## CaYIr2Ga (Imm2, #44), (010) facet, 8.6 Å thick
DFT-PBEsol results
remark: doubtful
density of electronic states g(E) within roughly 0.2 eV on either side of the Fermi level: 0.565 states/eV per atom

## MgZn2Hg2S3Se2 (C2)
DFT-HSE06 results
average distance from Zn to its 4 nearest neighbors: 2.390 angstrom
average distance from Hg to its 4 nearest neighbors: 2.596 angstrom